DFT (r2SCAN) run on CaY₃ intermetallic (P6₃/mmc, #194), (101̄1) surface, d_slab = 8.5 Å finished: surface energy = 0.96 J/m²